DFT results

Crystal; Symmetry; System; Method; Remark; Result
intermetallic CoNiAl2; No. 10; -; PBEsol; -; "shortest distance from Al to its first shell of neighbours 2.479 Å; longest distance from Al to its first shell of neighbours 2.695 Å"
ScB5P6; No. 38; -; optB88-vdW; -; energy of formation 0.12 eV per atom
CrMoN2; Pmm2; -; rSCAN; doubtful: it includes the strain energy of another functional's geometry; energy of formation -0.44 eV per atom
intermetallic CoAgGa2; No. 38; -; PBEsol; doubtful: it includes the strain energy of another functional's geometry; energy of formation 0.06 eV per atom
indium aluminum oxide (InAlO3); No. 12; +1.5% uniaxial strain parallel to [001]; PBEsol; -; "lattice constant a 12.79 Å; lattice constant b 3.165 Å; lattice constant c 6.013 Å; density 5.293 g/cm³; mean distance to the nearest neighbour 1.849 Å; shortest distance from Al to its first shell of neighbours 1.763 Å"
ordered Cd0.5Zn0.5Te; No. 115; -1.6% uniaxial strain parallel to [001]; PBE; doubtful; "mean electronic relative permittivity 9.534; long-wavelength refractive index (mean over directions) 3.088"
hafnium tungsten titanium oxide (HfWTi2O8); No. 8; +1.5% uniaxial strain parallel to [010]; r²SCAN; -; "density of states within about 0.4 eV of the Fermi level 0.300 states/eV per atom; energy relative to the unstrained cell 2.625 meV/atom; uniaxial stress, positive in tension 4.632 GPa"
ordered Sn0.5Si0.5O2; No. 3; -; PBEsol; -; mean electron mass 0.44 electron masses